DFT results

Compound, Symmetry, Case, Functional, Result
ScCrSi, "Pnma, no. 62", -, r²SCAN + SOC, MAE per unit volume 0.19 MJ/m³; magnetocrystalline anisotropy (MCA) 0.062 meV per magnetic atom
La₅Zn₂Te, "I4/mcm, no. 140", -, r²SCAN, electric field gradient (EFG) Vzz at zinc nuclei -4.09 ×10²¹ V/m²; EFG asymmetry parameter η at the Zn site 0.37; magnitude of CQ(Zn) 12.1 MHz; highest pure quadrupole resonance frequency of zinc 3.53 MHz; electric field gradient (EFG) Vzz at tellurium nuclei -12.7 ×10²¹ V/m²; EFG asymmetry parameter η at the Te site 0.00
half-Heusler TiPtGe, F-43m, holes, HSE06 + SOC, (PF/τ)_max (300 K) 11 ×10¹⁰ W/(m K² s); (PF/τ)_max (600 K) 33 ×10¹⁰ W/(m K² s); (PF/τ)_max (900 K) 60 ×10¹⁰ W/(m K² s)
ThCo₂Ge₂, "I4/mmm, no. 139", -, r²SCAN + SOC, MAE per unit volume -2.02 MJ/m³; magnetocrystalline anisotropy (MCA) -0.52 meV per magnetic atom